DFT results

film of Sb₂Te (0001) on hexagonal ZnS (0001)A [4H polytype]
functional: r²SCAN+rVV10
shortest nearest-neighbour distance across the interface: 2.44 angstrom
interface dipole Δ: -0.416 eV

film of SrSn (111) on Rb₂S (110)
functional: r²SCAN+rVV10
shortest nearest-neighbour distance across the interface: 2.95 angstrom
interface dipole Δ: 1.80 eV